Calculated properties

Crystal	System	Method	Remark	Result
porous organosilicate glass (SiCOH) with two methyl groups to three Si (modelled as Si27C18O45H54)	reaction Si-CH3 + H2S → Si-SH + CH4 of one molecule with one Si-CH3 bond, at one 1.84 Å bond picked for a low transition state, with the attacked Si bonded to 3 O and 1 C, and the leaving C to 3 H and 1 Si at angles of 111°, 111° and 112° to the bond, with the molecule beside it, before it reacts	r2SCAN+rVV10	the glass is a bond-switching model	Bader charge on the attacked Si atom 3.15 e; partial charge (Bader) on the leaving C -0.75 e; net Bader charge on the reacting molecule's S 0.05 e; Bader effective charge of the H atom that undergoes transfer -0.02 e
Ge substituted for one Si atom 0.3 Å below the Si-terminated C49-TiSi2(021) surface	axes a < c < b	r2SCAN+rVV10 on rescaled rev-vdW-DF2 geometries	the same calculation in rev-vdW-DF2 missed its lab check on pure metals; the real surface would probably be partly covered by its own adatoms	E_sub (Ge replacing Si, solid Ge and Si as references) -0.30 eV; segregation energy ΔE_seg referenced to a like site 5.1 Å beneath the surface (negative values favour this site) -0.57 eV